{"compound": "SnGeO4", "space_group": "I4_1md", "method": "HSE06@PBE", "computed E_g [eV]": 2.5}
{"compound": "SnPtS2Se2", "space_group": "Pm", "method": "rev-vdW-DF2", "volume per atom [A^3/atom]": 22}
{"compound": "Zn4SnSiO8", "space_group": "F-43m", "method": "r²SCAN+D3(BJ)-ATM", "average electron effective mass [m0]": 0.27}
{"compound": "Si2AsP", "system": "neutral antisite As on the P sublattice (site 1 of 3) in a sheet, 36-atom simulation cell", "method": "DFT-LDA", "remark": "doubtful", "valence band maximum below the vacuum level [eV]": 5.8}
{"compound": "In2AlAsSb2", "space_group": "P3m1", "system": "Cd substituting for Al, 1 in 4", "method": "DFT-LDA", "electronic density of states near the Fermi level (within about 0.4 eV) [states/eV per atom]": 0.156}
{"compound": "InB2N3", "space_group": "Cmc2_1", "method": "PET-MAD-S 1.6 (machine-learned potential)", "volume per atom [A^3/atom]": 8}
{"compound": "HfZrN2Cl2", "space_group": "C2/m", "method": "PET-OMat-S+D3(BJ) (machine-learned potential)", "lowest zone-center optical phonon frequency (negative if imaginary) [cm-1]": 111.7}
{"compound": "Li3Sb", "space_group": "Fm-3m", "system": "neutral Li vacancy (next to 8 Li), supercell of 64 atoms, under lithium-rich conditions", "method": "DFT (PBE)", "remark": "doubtful: it includes the strain energy of another functional's geometry", "E_form [eV]": 0.8}
{"compound": "NbP", "space_group": "I4_1md", "system": "neutral antisite Nb on the P sublattice, biaxially strained by +1% in the (001) plane, supercell of 36 atoms, phosphorus-rich", "method": "SevenNet-0 (machine-learned potential)", "E_form [eV]": 5.5}
{"compound": "Mo", "system": "(110) facet, 11.0 Å thick", "method": "optB88-vdW", "remark": "doubtful: it includes the strain energy of another functional's geometry", "γ_surf [J/m^2]": 3.0, "measured": "Mo (bcc, Im-3m): mean surface energy 2.2 J/m²"}
{"compound": "AgTaO3", "space_group": "R-3c", "system": "(11-20) facet, 8.2 Å thick", "method": "DFT (PBEsol)", "valence band maximum below the vacuum level [eV]": 5.9}
{"compound": "ScCu2InO4", "space_group": "P-3m1", "system": "N substituting for O (site 2 of 2), 25% N doping", "method": "PBEsol+U", "remark": "doubtful", "computed largest gap near E_F [eV]": 0.904}
{"compound": "BiSbTe3", "space_group": "P2/m", "system": "sheet, 1 layer", "method": "PBE+D3(BJ)", "enthalpy of formation [eV atom⁻¹]": -0.1}
{"compound": "SrCaZn4P4", "space_group": "C2/m", "method": "PET-OMat-S (machine-learned potential)", "bulk elastic modulus [GPa]": 63}
{"compound": "Be2TeSe", "space_group": "P-4m2", "method": "PBE+D3(BJ)+SOC", "mixing enthalpy with respect to F-43m BeTe and F-43m BeSe [meV atom⁻¹]": 34.94}
{"compound": "In2AlGaP4", "space_group": "Cm", "system": "(010) facet, 6.1 Å thick", "method": "PBE0@PBE", "EA [eV]": 4.2}